DFT results

oxidative attack of peracetic acid on the Si–Ge bond of SiH3–GeH3 (a cluster mimicking SiGe) in aqueous medium, +3 explicit H2O, 1 M etchant, 1-step oxidation
functional: LC-ωPBE-D3(BJ)/SMD//B3LYP-D4
remark: this method missed its lab check; ωB97M-V's barriers for Ge and SiGe are far above those from measured etch rates
Gibbs energy barrier at 25 °C (largest rise from the reactants or any minimum reached first): 133.1 kJ/mol
log10 of the Eyring rate per bond in s⁻¹ (25 °C, 1 mol/L of etchant): -10.5

splitting of SiF3–CH3 (a cluster mimicking low-k organosilica) at the Si–C bond by F⁻ in water, associative attack at 1 molar etchant, with 4 more water molecules included explicitly
functional: ωB97M-V/SMD//B3LYP-D4
remark: this method missed its lab check
Gibbs energy barrier at 25 °C (largest rise from the reactants or any minimum reached first): 121.6 kJ/mol
log10 of the Eyring rate per bond in s⁻¹ (25 °C, 1 mol/L of etchant): -8.5
log10 of the second-order Eyring rate constant per bond in L mol⁻¹ s⁻¹ (25 °C, dilute limit): -7.7

the aqueous cleavage of the Hf-O bond of Hf(OH)3-OHf(OH)3 (a cluster model of HfO2) by two HF, 3 further explicit waters, etchant at 1 mol/L, its parts already together, a path on which the metal first binds the new group
functional: ωB97M-V/SMD//B3LYP-D4
remark: this method missed its lab check; the metal has fewer neighbors than in many solids, so may react far more easily than its film; the metal may hold too few waters; ωB97M-V's barriers on metals are below measured ones; forms with a further bridge, which can be much lower, were left out
Gibbs energy barrier at 25 °C (largest rise from the reactants or any minimum reached first): 61.1 kJ/mol
log10 of the Eyring rate per bond in s⁻¹ (25 °C, 1 mol/L of preassociated etchant): 2.1

OH⁻ attack on a Si(OH)3-OSi(OH)3 cluster representing SiO2 with Si–O bond rupture in aqueous medium, associative attack at 1 molar etchant, with 3 more water molecules included explicitly
functional: PBE0-D3(BJ)/SMD//B3LYP-D4
remark: this method missed its lab check
Gibbs energy barrier at 25 °C (largest rise from the reactants or any minimum reached first): 52.7 kJ/mol
log10 of the Eyring rate per bond in s⁻¹ (25 °C, 1 mol/L of etchant): 3.6

aqueous cleavage of the Ge-O bond of Ge(OH)3-OSiH3 (a cluster model of SiGe's oxide) by two HF, 3 more waters included explicitly, 1 mol dm⁻³ etchant with its components already associated, proceeds associatively
functional: PBE0-D3(BJ)/SMD//B3LYP-D4
remark: this method missed its lab check
Gibbs energy barrier at 25 °C (largest rise from the reactants or any minimum reached first): 54.5 kJ/mol
log10 of the Eyring rate per bond in s⁻¹ (25 °C, 1 mol/L of preassociated etchant): 3.2

HF-assisted hydrolysis of the Si–N bond in the silicon nitride cluster model SiF3-NHSiH3 in aqueous solution, 1 M etchant, 3 more waters treated explicitly, associative channel, distinct from the lowest-lying path found
functional: ωB97M-V/SMD//B3LYP-D4
remark: this method missed its lab check; rough, as a constrained structure stands in for a saddle; ωB97M-V's Si-N barriers are far below those from measured etch rates
Gibbs energy barrier at 25 °C (largest rise from the reactants or any minimum reached first): 74.4 kJ/mol

cleavage of the Si–C bond in Si(OH)2F-CH2SiH3 (model cluster for SiC or SiCO) by aqueous OH⁻, associative attack at 1 molar etchant, with 3 more water molecules included explicitly
functional: DLPNO-CCSD(T)/CBS//B3LYP-D4 plus ωB97M-V/SMD solvation
remark: this method missed its lab check
Gibbs energy barrier at 25 °C (largest rise from the reactants or any minimum reached first): 116.3 kJ/mol
log10 of the Eyring rate per bond in s⁻¹ (25 °C, 1 mol/L of etchant): -7.6

splitting of the Si–N linkage of Si(NH2)3-NHSiH3 (a molecular model of silicon nitride) by a pair of HF molecules in aqueous media, 3 more waters included explicitly, 1 mol dm⁻³ etchant with its components already associated, proceeds associatively
functional: ωB97M-V/SMD//B3LYP-D4
remark: this method missed its lab check; probably overstates the barrier, as another protonated group would leave first; ωB97M-V's Si-N barriers are far below those from measured etch rates
Gibbs energy barrier at 25 °C (largest rise from the reactants or any minimum reached first): 46.7 kJ/mol
log10 of the Eyring rate per bond in s⁻¹ (25 °C, 1 mol/L of preassociated etchant): 4.6